Simulation summary

- Mo3N4Ti (space group #187), Mo-site Sb (SbMo) (site 2 of 2), 1/12 substitution: PBEsol energy of substitution 4.9 eV
- CsCl-type GaIr (space group #221), Ga-site Si (SiGa), 1/16 substitution: SCAN (remark: doubtful: it includes the strain energy of another functional's geometry) energy of substitution 0.2 eV
- Hf5NbC6 (space group P-3m1), Ta substituting for Nb, 1 in 4: PET-MAD-S 1.6 (machine-learned potential) energy of substitution -0.2 eV
- In2MgS4 (space group #141), In-site Si (SiIn), 1/8 substitution: PBEsol energy of substitution 1.1 eV
- AlZn (space group #187), Al-site Sn (SnAl), 1/18 substitution: PBEsol energy of substitution 0.6 eV
- AsGaIn2P2 (space group #156), Ga-site Zn (ZnGa), 1/4 substitution: PBE (remark: doubtful: it includes the strain energy of another functional's geometry) energy of substitution 0.8 eV
- Ge2Sc2Te5 (space group #164), Sc-site Mg (MgSc), 1/8 substitution: SCAN (remark: doubtful: it includes the strain energy of another functional's geometry) energy of substitution 1.9 eV
- Al4P3As (space group R3m), Sb substituting for As, 1 in 4: PET-OMAD-S (machine-learned potential) energy of substitution 1.1 eV
- cubic HgTe (space group #216), Te-site Se (SeTe), 1/16 substitution: PBEsol energy of substitution -0.1 eV
- AlN5Sc3Y (space group #8), N-site O (ON) (next to 4 Sc and 2 Y), 1/15 substitution: MACE-MPA-0 (machine-learned potential) energy of substitution -3.5 eV
- LiPdGa2 (space group Fm-3m), Cu substituting for Pd, 1 in 8: r2SCAN (remark: doubtful: it includes the strain energy of another functional's geometry) energy of substitution 1.3 eV
- ordered AlP0.5As0.5 (space group #160), P-site Se (SeP), 1/7 substitution: PBE+D3(BJ) (remark: doubtful: it includes the strain energy of another functional's geometry) energy of substitution 0.7 eV
- In7GaAs8 (space group Pmm2), N substituting for As (site 5 of 6), 1 in 16: PBEsol+D3(BJ) (remark: doubtful: it includes the strain energy of another functional's geometry) energy of substitution 1.1 eV
- CN3NbTi3 (space group #160), Ti-site Bi (BiTi) (site 1 of 3), 1/12 substitution: MACE-MPA-0 (machine-learned potential) energy of substitution 8.4 eV
- Cd2MgO6Zn3 (space group #8), Cd-site Sn (SnCd) (site 2 of 2), 1/6 substitution: SevenNet-0 (machine-learned potential) energy of substitution 0.0 eV
- NaS2Y (space group #166), Na-site Mg (MgNa), 1/7 substitution: PBE energy of substitution 1.1 eV
- W (space group #229), substitutional Zn dopant (ZnW), 1/32 substitution: SevenNet-l3i5 (machine-learned potential) energy of substitution 1.1 eV
- Te (space group #152), substitutional Bi dopant (BiTe), 1/27 substitution: MACE-MPA-0 (machine-learned potential) (remark: doubtful: this method may have relaxed the cell to another structure than the given one) energy of substitution -0.4 eV
- GeRu (space group #221), Ru-site Au (AuRu), 1/16 substitution: PBEsol (remark: doubtful) energy of substitution 2.0 eV
- AlB2 (space group #191), Al-site Cd (CdAl), 1/8 substitution: PBEsol energy of substitution 2.4 eV
- galena (PbS) (space group Fm-3m), As substituting for S, 1 in 16: LDA energy of substitution 1.6 eV
- CN2Nb3 (space group #187), Nb-site Mo (MoNb) (next to 3 C and 3 N), 1/12 substitution: PBEsol energy of substitution 0.4 eV
- delta-MoN (space group #186), Mo-site In (InMo) (site 1 of 2), 1/16 substitution: PBEsol (remark: doubtful: it includes the strain energy of another functional's geometry) energy of substitution 4.1 eV
- B6La (space group #221), La-site Zr (ZrLa), 1/4 substitution: PBEsol (remark: doubtful) energy of substitution 3.2 eV
- β-N4Si3 (space group #176), Si-site Al (AlSi), 1/12 substitution: PBEsol energy of substitution 1.5 eV
- C2NbSi (space group #160), Si-site In (InSi), 1/7 substitution: PET-MAD-S 1.6 (machine-learned potential) energy of substitution 1.7 eV
- fcc Ir (space group Fm-3m), Zn substituting for Ir, 1 in 27: PBE energy of substitution 0.2 eV
- Ga4SSe2Te (space group #156), Se-site Sb (SbSe) (site 1 of 2), 1/8 substitution: r2SCAN (remark: doubtful: it includes the strain energy of another functional's geometry) energy of substitution 2.1 eV
- AlGaInN3 (space group #8), In-site Ge (GeIn) (site 1 of 2), 1/6 substitution: PET-OMat-S (machine-learned potential) energy of substitution -0.4 eV
- CaCu2Sb2Sr (space group #164), Cu-site Pb (PbCu), 1/8 substitution: PBE energy of substitution 1.7 eV
- AgO3Ta (space group #167), Ta-site Mo (MoTa), 1/8 substitution: SCAN (remark: doubtful: it includes the strain energy of another functional's geometry) energy of substitution 4.0 eV
- HfO2 (space group #61), O-site N (NO) (4-fold site), 1/32 substitution: r2SCAN energy of substitution 5.6 eV